GaN (gallium(III) nitride), Mg on the Ga site next to Li on the Ga site, spin state with total moment 1 μB for defect charge 0 and 2 μB for defect charge -1, metastable form of the defect at charge 0 by HISS (remark: may be a broken-symmetry spin state; such values missed their lab check) → Eem for electron capture at q = 0 (vertical, if radiative) 2.40 eV, E_abs for hole photoemission to the valence band from q = 0 (vertical) 1.66 eV
baddeleyite (zirconium dioxide), As on the Zr site, μ_tot(q = 0) = 1 μB, μ_tot(q = -1) = 0 μB by DD-r2SCAN (remark: one charge is never the lowest (negative U); such values missed their lab check) → Eem for electron capture at q = 0 (vertical, if radiative) 2.41 eV, Franck-Condon photoionization energy for electron release from charge -1 4.84 eV
zinc-blende SiGe (F-43m), Ir on Si's site, an ordered alloy, net spin 0 μB at charge +1 and 1 μB at charge 0 by DFT-r2SCAN (remark: such energies were too low in their lab check) → Eem for electron capture at q = +1 (vertical, if radiative) 0.36 eV, Franck-Condon photoionization energy for electron release from charge 0 0.48 eV, vertical PL energy, valence band hole captured by the defect at q = 0 0.30 eV, E_abs for hole photoemission to the valence band from q = +1 (vertical) 0.42 eV
HfZrO4 (Pc), vacancy of Hf, net spin 1 μB at charge -3 and 0 μB at charge -4 by DD-r2SCAN (remark: one charge is never the lowest (negative U); such values missed their lab check) → Eem for electron capture at q = -3 (vertical, if radiative) 2.42 eV, Franck-Condon photoionization energy for electron release from charge -4 5.67 eV
diamond (carbon), Na at a substitutional site, μ_tot(q = 0) = 3 μB, μ_tot(q = -1) = 2 μB by DD-r2SCAN (remark: the spin is unsure; such values missed their lab check) → Eem for electron capture at q = 0 (vertical, if radiative) 1.97 eV, Franck-Condon photoionization energy for electron release from charge -1 2.26 eV, vertical PL energy, valence band hole captured by the defect at q = -1 3.33 eV, E_abs for hole photoemission to the valence band from q = 0 (vertical) 3.62 eV
alpha-quartz silicon dioxide, H interstitial next to a vacant Si site, spin state with total moment 1 μB for defect charge -2 and 0 μB for defect charge -3, metastable form of the defect at charge -3 by DD-r2SCAN (remark: one charge is never the lowest (negative U); an unsure charge correction; such values missed their lab check) → Eem for electron capture at q = -2 (vertical, if radiative) 0.33 eV, Franck-Condon photoionization energy for electron release from charge -3 5.00 eV, vertical PL energy, valence band hole captured by the defect at q = -3 5.58 eV, E_abs for hole photoemission to the valence band from q = -2 (vertical) 10.25 eV
beta-gallium(III) oxide (C2/m, #12), As on the Ga site, 6-fold O-coordinated Ga site, mean distance 2.00 Å, total magnetic moment 1 μB for q = +1 and 0 μB for q = 0, metastable configuration for q = +1 by DFT-r2SCAN (remark: one charge is never the lowest (negative U); the host also self-traps holes; such energies were too low in their lab check) → vertical PL energy, valence band hole captured by the defect at q = 0 0.72 eV, E_abs for hole photoemission to the valence band from q = +1 (vertical) 2.91 eV
Si (silicon), Si self-interstitial next to Bi at a substitutional site, μ_tot(q = 0) = 1 μB, μ_tot(q = -1) = 0 μB by DFT-r2SCAN (remark: it has rearranged away from the named sites; such energies were too low in their lab check) → Eem for electron capture at q = 0 (vertical, if radiative) 0.09 eV, Franck-Condon photoionization energy for electron release from charge -1 0.15 eV, vertical PL energy, valence band hole captured by the defect at q = -1 0.63 eV, E_abs for hole photoemission to the valence band from q = 0 (vertical) 0.69 eV
bixbyite indium(III) oxide (Ia-3, #206), vacant In site next to F on the O site, on In bonded to 6 O at 2.19 Å on average, magnetization 2 μB per cell at charge +2 and 1 μB per cell at charge +1 by HISS (remark: the same atoms are lower as another defect; such values missed their lab check) → Eem for electron capture at q = +2 (vertical, if radiative) 1.16 eV
orthorhombic Si2N2O (disilicon dinitride oxide) (Cmc2_1, #36), Mn on the Si site, μ_tot(q = +1) = 2 μB, μ_tot(q = 0) = 3 μB by HISS (remark: such values missed their lab check) → Eem for electron capture at q = +1 (vertical, if radiative) 5.25 eV, Franck-Condon photoionization energy for electron release from charge 0 7.37 eV, vertical PL energy, valence band hole captured by the defect at q = 0 0.06 eV, E_abs for hole photoemission to the valence band from q = +1 (vertical) 2.18 eV
beta-silicon nitride, Ti on the Si site next to C on the Si site, spin state with total moment 0 μB for defect charge -2 and 1 μB for defect charge -3, metastable form of the defect at charge -3 by DD-r2SCAN (remark: the spin is unsure; such values missed their lab check) → Eem for electron capture at q = -2 (vertical, if radiative) 0.72 eV, Franck-Condon photoionization energy for electron release from charge -3 2.24 eV, vertical PL energy, valence band hole captured by the defect at q = -3 4.71 eV, E_abs for hole photoemission to the valence band from q = -2 (vertical) 6.23 eV
tetragonal HfSiO4 (hafnium orthosilicate) (I4_1/amd, #141), N on the O site, μ_tot(q = 0) = 1 μB, μ_tot(q = -1) = 0 μB by DFT-r2SCAN (remark: such energies were too low in their lab check) → Eem for electron capture at q = 0 (vertical, if radiative) 3.01 eV, Franck-Condon photoionization energy for electron release from charge -1 5.32 eV, vertical PL energy, valence band hole captured by the defect at q = -1 0.67 eV, E_abs for hole photoemission to the valence band from q = 0 (vertical) 2.99 eV
monoclinic hafnia (P2_1/c, #14), vacant O site next to Sc on the Hf site, 4-fold Hf-coordinated O site, mean distance 2.20 Å, total magnetic moment 1 μB for q = 0 and 0 μB for q = -1, metastable configuration for q = 0 by HISS (remark: such values missed their lab check) → Eem for electron capture at q = 0 (vertical, if radiative) 0.88 eV, Franck-Condon photoionization energy for electron release from charge -1 2.98 eV
α-aluminum oxide, Ta on the Al site, spin state with total moment 1 μB for defect charge -3 and 0 μB for defect charge -4, metastable form of the defect at charge -3 by HISS (remark: one charge is never the lowest (negative U); an unsure charge correction; such values missed their lab check) → Eem for electron capture at q = -3 (vertical, if radiative) 0.47 eV, Franck-Condon photoionization energy for electron release from charge -4 2.92 eV, vertical PL energy, valence band hole captured by the defect at q = -4 6.53 eV, E_abs for hole photoemission to the valence band from q = -3 (vertical) 8.98 eV
MgO (magnesia), Re on the Mg site, μ_tot(q = +1) = 2 μB, μ_tot(q = 0) = 1 μB by DFT-r2SCAN (remark: such energies were too low in their lab check) → Eem for electron capture at q = +1 (vertical, if radiative) 0.64 eV, Franck-Condon photoionization energy for electron release from charge 0 2.99 eV, vertical PL energy, valence band hole captured by the defect at q = 0 2.71 eV, E_abs for hole photoemission to the valence band from q = +1 (vertical) 5.05 eV
4H-SiC (P63mc), P on Si's site next to a vacancy of C, on the hexagonal site of Si and the quasi-cubic site of C, net spin 1 μB at charge 0 and 0 μB at charge -1 by DFT-r2SCAN (remark: such energies were too low in their lab check) → Eem for electron capture at q = 0 (vertical, if radiative) 0.06 eV, Franck-Condon photoionization energy for electron release from charge -1 1.10 eV, vertical PL energy, valence band hole captured by the defect at q = -1 1.51 eV, E_abs for hole photoemission to the valence band from q = 0 (vertical) 2.55 eV